DFT results

r²SCAN+rVV10 predicts that the reaction Ru(PhEt)(Et-chd) → Ru(PhEt)* + Et-chd (Ru(PhEt)(Et-chd) = (1-ethyl-1,4-cyclohexadiene)(ethylbenzene)ruthenium) at a full inhibitor layer of (dimethylamino)trimethylsilane (bound by SiMe3(NMe2) + H* → SiC3H9* + C2H7N; 2.8 per nm²) on amorphous SiO<sub>2</sub> with 4.1×10¹⁴ OH/cm² (1.45 nm² cell) (remark: not checked against measurements; a higher saddle may lie on the way; from a constrained structure, not a true saddle; one patch of a glass that a learned potential made; the constraint may raise the top; the slab has a lower form; the top is only rough) has an E<sub>TS</sub> − E(separated reactants) of 3.47 eV and an inhibitor-induced shift in transition-state energy (inhibited minus uninhibited surface, each at its best site) of 3.16 eV.
B2GP-PLYP-D3(BJ)//ωB97X-D3(BJ) predicts that the gas-phase ion-pair formation e⁻ + SnH3(OMe) → SnH3⁻ + OCH3⁺ (rearranged) + e⁻ (remark: not checked against measurements) has a thermochemical threshold at 0 K of 8.66 eV.